Computed values

| compound | system | theory | remark | result |
|---|---|---|---|---|
| ring-opening reaction of cyclo[CCCHCH2CHCCHCH]* to adsorbed CCHCH2CHCCHCHC over Pt(111) | - | harmonic transition-state theory on RPBE//rev-vdW-DF2 | - | log10 of the rate constant of the forward reaction in s⁻¹ at 200 °C 3.5; log10 of the rate constant of the forward reaction in s⁻¹ at 300 °C 5.2; log10 of the rate constant of the forward reaction in s⁻¹ at 400 °C 6.5; base-10 logarithm of the reverse reaction rate constant in s⁻¹ at 300 °C -2.4 |
| Ir(acac) + H → Ir + Hacac, all species adsorbed, on Ir(100) | Hacac: acetylacetone (enol), acac: acetylacetonate | harmonic transition-state theory on rev-vdW-DF2 | this method missed its lab check on barriers; the saddle is only one stage's, and another may be higher; DFT didn't follow the whole path | 200 °C forward rate constant per site at unit coverages, log10(k/s⁻¹) -3.4; 300 °C forward rate constant per site at unit coverages, log10(k/s⁻¹) -0.4; 400 °C forward rate constant per site at unit coverages, log10(k/s⁻¹) 1.7; log10 k_b (s⁻¹ per site, unit coverages) at 300 °C 3.0 |
| the reaction HI* → H* + I* on Si-terminated Mo3Si(110) precovered with 6.7 I per nm² | 1.35 nm² cell | harmonic transition-state theory on r²SCAN+rVV10//rev-vdW-DF2 | the same calculation in rev-vdW-DF2 missed its lab check on clean surfaces' barriers | log10 of the rate constant of the forward reaction in s⁻¹ at 200 °C 7.4; log10 of the rate constant of the forward reaction in s⁻¹ at 300 °C 8.3; log10 of the rate constant of the forward reaction in s⁻¹ at 400 °C 9.0; log10 k_b (s⁻¹ per site, unit coverages) at 300 °C 8.0 |
| the reaction Rh(hfac)(CO)2* → Rh(CF3C(O)CC(CF3)O)(CO)2* + H* on Rh(111) precovered with 2.5 CH3 per nm² | 1.57 nm² cell, hfac: hexafluoroacetylacetonate | harmonic transition-state theory on r²SCAN+rVV10//rev-vdW-DF2 | the same calculation in rev-vdW-DF2 missed its lab check on clean surfaces' barriers; the search may have missed a lower arrangement of the layer; the slab's lower magnetic state isn't used; may be too fast, as any rise to the separated fragments isn't counted | log10 of the rate constant of the forward reaction in s⁻¹ at 200 °C -3.2; log10 of the rate constant of the forward reaction in s⁻¹ at 300 °C -0.2; log10 of the rate constant of the forward reaction in s⁻¹ at 400 °C 1.9; log10 of the reactive sticking probability at 300 °C, assuming no blocking by the layer 0.0 |
| reaction Ru(Me-amd)2(CO)2* → Ru(CH3NC(CH3)NCH2)(Me-amd)(CO)2* + H* on Ru(0001) | Me-amd: N,N'-dimethylacetamidinate | harmonic transition-state theory on rev-vdW-DF2 | this method missed its lab check on barriers | log10 of the rate constant of the forward reaction in s⁻¹ at 200 °C 9.9; log10 of the rate constant of the forward reaction in s⁻¹ at 300 °C 10.5; log10 of the rate constant of the forward reaction in s⁻¹ at 400 °C 10.9; log10 k_b (s⁻¹ per site, unit coverages) at 300 °C 5.5 |
| CHOH* dissociation to COH* + H* on the RuAl(110) surface exposing both Al and Ru | - | harmonic transition-state theory on rev-vdW-DF2 | this method missed its lab check on barriers; the saddle is mainly another motion than the bond's breaking | log10 of the rate constant of the forward reaction in s⁻¹ at 200 °C 10.1; log10 of the rate constant of the forward reaction in s⁻¹ at 300 °C 10.7; log10 of the rate constant of the forward reaction in s⁻¹ at 400 °C 11.1; log10 k_b (s⁻¹ per site, unit coverages) at 300 °C 3.3 |
| the reaction CH3CH* → CH3C* + H* on Hf/N-terminated HfN(100) | - | harmonic transition-state theory on optB88-vdW//rev-vdW-DF2 | the same calculation in rev-vdW-DF2 missed its lab check on barriers | log10 of the rate constant of the forward reaction in s⁻¹ at 200 °C -1.8; log10 of the rate constant of the forward reaction in s⁻¹ at 300 °C 0.7; log10 of the rate constant of the forward reaction in s⁻¹ at 400 °C 2.5; log10 k_b (s⁻¹ per site, unit coverages) at 300 °C 4.9 |
| reaction Ni(tmeda)Cl* → NiCl* + tmeda* on Al-terminated Ni2Al3(10-11) | tmeda: tetramethylethylenediamine | harmonic transition-state theory on RPBE//rev-vdW-DF2 | the saddle is mainly another motion than the bond's breaking | log10 of the rate constant of the forward reaction in s⁻¹ at 200 °C 7.2; log10 of the rate constant of the forward reaction in s⁻¹ at 300 °C 8.2; log10 of the rate constant of the forward reaction in s⁻¹ at 400 °C 9.0; log10 k_b (s⁻¹ per site, unit coverages) at 300 °C 9.7 |
| the reaction AlI3* → AlI2* + I* on Al/Rh-terminated RhAl(110) precovered with 15.8 Al per nm² | 1.01 nm² cell | harmonic transition-state theory on RPBE//rev-vdW-DF2 | the surface itself rearranges; may be too fast, as any rise to the separated fragments isn't counted | log10 of the rate constant of the forward reaction in s⁻¹ at 200 °C 11.0; log10 of the rate constant of the forward reaction in s⁻¹ at 300 °C 11.2; log10 of the rate constant of the forward reaction in s⁻¹ at 400 °C 11.4; log10 of the probability of reaction per surface impingement from the gas at 300 °C 0.0 |
| the reaction Si2Cl6* → 2 SiCl3* on Ni/Si-terminated NiSi(111) precovered with 2.6 PF3 per nm² | 1.16 nm² cell | harmonic transition-state theory on RPBE//rev-vdW-DF2 | only an estimate, as no saddle converged; may be too fast, as any rise to the separated fragments isn't counted; further bonds break past the saddle; the reactant is unbound in this method, so this means little | log10 of the rate constant of the forward reaction in s⁻¹ at 200 °C -21.4; log10 of the rate constant of the forward reaction in s⁻¹ at 300 °C -15.7; log10 of the rate constant of the forward reaction in s⁻¹ at 400 °C -11.6 |
| elementary step AlH2I* → AlH2* + I* on the Al/Cu-terminated θ-CuAl2(101) surface | - | harmonic transition-state theory on RPBE//rev-vdW-DF2 | the saddle has no imaginary mode on a rigid slab | log10 of the rate constant of the forward reaction in s⁻¹ at 200 °C 10.7; log10 of the rate constant of the forward reaction in s⁻¹ at 300 °C 11.1; log10 of the rate constant of the forward reaction in s⁻¹ at 400 °C 11.4; log10 k_b (s⁻¹ per site, unit coverages) at 300 °C 10.4; log10 of the probability of reaction per surface impingement from the gas at 300 °C 0.0 |
| reaction Al(CH3)* + H* → Al* + CH4* on Al-terminated D023-ZrAl3(110) | - | harmonic transition-state theory on optB88-vdW//rev-vdW-DF2 | the same calculation in rev-vdW-DF2 missed its lab check on barriers | 200 °C forward rate constant per site at unit coverages, log10(k/s⁻¹) -7.7; 300 °C forward rate constant per site at unit coverages, log10(k/s⁻¹) -4.1; 400 °C forward rate constant per site at unit coverages, log10(k/s⁻¹) -1.5; log10 k_b (s⁻¹ per site, unit coverages) at 300 °C -5.1 |
| dissociation of adsorbed (CH3)3CNH2 into adsorbed CH3C(CH2)(CH3)NH2 and H on Br-precovered Mo(110) (5.3 Br atoms per nm²) | A = 1.12 nm² | harmonic transition-state theory on rev-vdW-DF2 | this method missed its lab check on clean surfaces' barriers; the layer rearranges into a higher form than its reference, and a lower one may exist; may be too fast, as any rise to the separated fragments isn't counted | log10 of the rate constant of the forward reaction in s⁻¹ at 200 °C 5.6; log10 of the rate constant of the forward reaction in s⁻¹ at 300 °C 6.8; log10 of the rate constant of the forward reaction in s⁻¹ at 400 °C 7.7 |
| reaction Ta(CH3OH)N* → TaN* + CH3OH* on N-terminated ε-TaN(10-11) | - | harmonic transition-state theory on r²SCAN+rVV10//rev-vdW-DF2 | the same calculation in rev-vdW-DF2 missed its lab check on barriers | log10 of the rate constant of the forward reaction in s⁻¹ at 200 °C 2.5; log10 of the rate constant of the forward reaction in s⁻¹ at 300 °C 4.3; log10 of the rate constant of the forward reaction in s⁻¹ at 400 °C 5.5; log10 k_b (s⁻¹ per site, unit coverages) at 300 °C 3.7 |
| the reaction CHCHCHCHCCHCH* → CHCHCHCHC* + C2H2* on Al/Cu-terminated η2-CuAl(001) (axes b < c < a) | - | harmonic transition-state theory on optB88-vdW//rev-vdW-DF2 | the same calculation in rev-vdW-DF2 missed its lab check on barriers; the surface itself rearranges; only an estimate, as no saddle converged | log10 of the rate constant of the forward reaction in s⁻¹ at 200 °C -6.3; log10 of the rate constant of the forward reaction in s⁻¹ at 300 °C -2.9; log10 of the rate constant of the forward reaction in s⁻¹ at 400 °C -0.4; log10 k_b (s⁻¹ per site, unit coverages) at 300 °C -1.4 |
| Al(CH3)3I* → Al(CH3)3* + I* on C-precovered, Al-terminated Al3Ta(110) (8.6 C/nm²) | A = 1.4 nm² | harmonic transition-state theory on optB88-vdW//rev-vdW-DF2 | the same calculation in rev-vdW-DF2 missed its lab check on clean surfaces' barriers; the surface itself rearranges; the layer rearranges into a lower form than its reference; an adsorbate has partly split; the layer has a lower arrangement that the search missed; counts from the reactant's rearranged layer; may include a further rebuilding of the surface; the saddle is mainly another motion than the bond's breaking | log10 of the rate constant of the forward reaction in s⁻¹ at 200 °C 10.4; log10 of the rate constant of the forward reaction in s⁻¹ at 300 °C 10.7; log10 of the rate constant of the forward reaction in s⁻¹ at 400 °C 11.0 |
| reaction AlCpI2* → AlCpI* + I* on Al/Co-terminated CoAl(110) | - | harmonic transition-state theory on rev-vdW-DF2 | this method missed its lab check on barriers; a bond is so stretched that an adsorbate may be little more than its pieces; an adsorbate's ring lies on the surface, and has nearly left its metal; close to its periodic image, so may depend on the cell's size | log10 of the rate constant of the forward reaction in s⁻¹ at 300 °C 8.8; log10 of the rate constant of the forward reaction in s⁻¹ at 400 °C 9.4 |
| elementary step *SiH3Cl → *SiH3 + *Cl on Si-terminated C54-TiSi2(111) in the presence of 4.4 preadsorbed CH3CH(CH3)O per nm² | A = 1.36 nm² | harmonic transition-state theory on optB88-vdW//rev-vdW-DF2 | the same calculation in rev-vdW-DF2 missed its lab check on clean surfaces' barriers; the surface itself rearranges; the layer rearranges into a lower form than its reference; an adsorbed state may be short-lived; the layer has a lower arrangement that the search missed; the saddle has no imaginary mode on a rigid slab; counts from the reactant's rearranged layer; the top may be too high, as its layer is in a higher form than the reactant's; the search may have missed a lower arrangement of the layer; further bonds break past the saddle | log10 of the rate constant of the forward reaction in s⁻¹ at 200 °C 0.1; log10 of the rate constant of the forward reaction in s⁻¹ at 300 °C 1.8; log10 of the rate constant of the forward reaction in s⁻¹ at 400 °C 2.9 |
| bond scission in SiHCl3* yielding SiHCl2* + Cl* on Si-terminated TaSi2(10-12) after adsorption of an additional 11.8 Si atoms nm⁻² | A = 1.53 nm² | harmonic transition-state theory on r²SCAN+rVV10//rev-vdW-DF2 | the same calculation in rev-vdW-DF2 missed its lab check on clean surfaces' barriers | log10 of the rate constant of the forward reaction in s⁻¹ at 200 °C 4.9; log10 of the rate constant of the forward reaction in s⁻¹ at 300 °C 6.2; log10 of the rate constant of the forward reaction in s⁻¹ at 400 °C 7.1; log10 k_b (s⁻¹ per site, unit coverages) at 300 °C -3.8; log10 of the probability of reaction per surface impingement from the gas at 300 °C -5.7 |
| the reaction MoO2Br* → MoO2* + Br* on Si-terminated Mo5Si3(110) | - | harmonic transition-state theory on optB88-vdW//rev-vdW-DF2 | the same calculation in rev-vdW-DF2 missed its lab check on barriers; no saddle, and the path may rise further | log10 of the rate constant of the forward reaction in s⁻¹ at 200 °C 9.3; log10 of the rate constant of the forward reaction in s⁻¹ at 300 °C 10.0; log10 of the rate constant of the forward reaction in s⁻¹ at 400 °C 10.4; log10 k_b (s⁻¹ per site, unit coverages) at 300 °C 9.0 |
| reaction Co(acac)3* → Co(CH3C(O)CHC(CH2)O)(acac)2* + H* on Si-terminated CoSi2(111) precovered with 5.4 Cl per nm² | 1.49 nm² cell, acac: acetylacetonate | harmonic transition-state theory on rev-vdW-DF2 | this method missed its lab check on clean surfaces' barriers; may be too fast, as any rise to the separated fragments isn't counted | log10 of the rate constant of the forward reaction in s⁻¹ at 200 °C 4.2; log10 of the rate constant of the forward reaction in s⁻¹ at 300 °C 5.8; log10 of the rate constant of the forward reaction in s⁻¹ at 400 °C 6.9 |
| WBr5(ads) → WBr4(ads) + Br(ads) on Si-terminated tetragonal WSi2(112), N(CH3)2-precovered at 3.2 nm⁻² | A = 1.24 nm² | harmonic transition-state theory on optB88-vdW//rev-vdW-DF2 | the same calculation in rev-vdW-DF2 missed its lab check on clean surfaces' barriers; the barrier may be too high, as the path starts above the reactants' lowest state; the surface itself rearranges; the layer rearranges into a higher form than its reference, and a lower one may exist; may be too fast, as any rise to the separated fragments isn't counted | log10 of the rate constant of the forward reaction in s⁻¹ at 200 °C 7.6; log10 of the rate constant of the forward reaction in s⁻¹ at 300 °C 8.5; log10 of the rate constant of the forward reaction in s⁻¹ at 400 °C 9.2; log10 of the reactive sticking probability at 300 °C, assuming no blocking by the layer 0.0 |
| the reaction Si3H8* → SiH3SiH2SiH2* + H* on Si-terminated PtSi(011) (axes b < a < c) precovered with 15.8 Si per nm² | 1.58 nm² cell | harmonic transition-state theory on optB88-vdW//rev-vdW-DF2 | the same calculation in rev-vdW-DF2 missed its lab check on clean surfaces' barriers; the search may have missed a lower arrangement of the layer | log10 of the rate constant of the forward reaction in s⁻¹ at 200 °C 3.7; log10 of the rate constant of the forward reaction in s⁻¹ at 300 °C 5.1; log10 of the rate constant of the forward reaction in s⁻¹ at 400 °C 6.1; log10 of the probability of reaction per surface impingement from the gas at 300 °C -5.8 |
| the reaction AlCl3* → AlCl2* + Cl* on Al-terminated Al3Ti(110) precovered with 3.6 N(CH3)2 per nm² | 1.4 nm² cell | harmonic transition-state theory on rev-vdW-DF2 | this method missed its lab check on clean surfaces' barriers; the barrier may be too high, as the path starts above the reactants' lowest state; may be too fast, as any rise to the separated fragments isn't counted | log10 of the rate constant of the forward reaction in s⁻¹ at 200 °C -0.9; log10 of the rate constant of the forward reaction in s⁻¹ at 300 °C 1.6; log10 of the rate constant of the forward reaction in s⁻¹ at 400 °C 3.3; log10 of the reactive sticking probability at 300 °C, assuming no blocking by the layer -1.0 |
| reaction Ni(CH3NC(CH3)NCH2)(Me-amd)* → Ni(Me-amd)* + CH3NC(CH3)NCH2* on Al-terminated NiAl(100) | Me-amd: N,N'-dimethylacetamidinate | harmonic transition-state theory on RPBE//rev-vdW-DF2 | an earlier saddle may be higher | log10 of the rate constant of the forward reaction in s⁻¹ at 200 °C -0.2; log10 of the rate constant of the forward reaction in s⁻¹ at 300 °C 1.9; log10 of the rate constant of the forward reaction in s⁻¹ at 400 °C 3.5; log10 k_b (s⁻¹ per site, unit coverages) at 300 °C -3.4 |
| reaction Cu(P(CH3)3)(acac)* → Cu(CH3C(O)CHC(CH2)O)(P(CH3)3)* + H* on Cu(111) | acac: acetylacetonate | harmonic transition-state theory on RPBE//rev-vdW-DF2 | the reactant is unbound in this method, so this means little | log10 of the rate constant of the forward reaction in s⁻¹ at 200 °C -1.0; log10 of the rate constant of the forward reaction in s⁻¹ at 300 °C 1.3; log10 of the rate constant of the forward reaction in s⁻¹ at 400 °C 2.9 |
| MoI4_ads + H_ads → MoI3_ads + HI_ads on the Si termination of hexagonal MoSi2(10-11) | - | harmonic transition-state theory on rev-vdW-DF2 | this method missed its lab check on barriers; the surface itself rearranges; the path's real top is probably higher; only an estimate, as no saddle converged; further bonds break past the saddle | 200 °C forward rate constant per site at unit coverages, log10(k/s⁻¹) 1.7; 300 °C forward rate constant per site at unit coverages, log10(k/s⁻¹) 3.9; 400 °C forward rate constant per site at unit coverages, log10(k/s⁻¹) 5.4; log10 k_b (s⁻¹ per site, unit coverages) at 300 °C 12.2 |
| elementary step SiIOC(CH3)(CHC(CH3)(O))* → SiI* + acac* on Sc/Si-terminated ScSi(010), axis setting c < a < b | acac: acetylacetonate | harmonic transition-state theory on optB88-vdW//rev-vdW-DF2 | the same calculation in rev-vdW-DF2 missed its lab check on barriers; close to its periodic image, so may depend on the cell's size; the path may rise further; the barrier may be far too high, as the path may not begin at the reactant's lowest pose; only an estimate, as no saddle converged; further bonds break past the saddle | log10 of the rate constant of the forward reaction in s⁻¹ at 200 °C 3.2; log10 of the rate constant of the forward reaction in s⁻¹ at 300 °C 4.8; log10 of the rate constant of the forward reaction in s⁻¹ at 400 °C 6.0; log10 k_b (s⁻¹ per site, unit coverages) at 300 °C -2.3 |
| fragmentation CHCHCHCHC(a) → CHCHCHC(a) + CH(a) on (210)-oriented HfSi with silicon termination (axis convention b < c < a) | - | harmonic transition-state theory on rev-vdW-DF2 | this method missed its lab check on barriers; the barrier may be too low, as DFT didn't follow the whole path | log10 of the rate constant of the forward reaction in s⁻¹ at 200 °C 1.9; log10 of the rate constant of the forward reaction in s⁻¹ at 300 °C 3.9; log10 of the rate constant of the forward reaction in s⁻¹ at 400 °C 5.2; log10 k_b (s⁻¹ per site, unit coverages) at 300 °C 3.9 |